Compound & Functional & Energy from the start [eV] \\
\hline
Si: silicon with 1 As added and 3 Si removed, in charge state −2, structure 5efd0b & PBEsol & 0.28 \\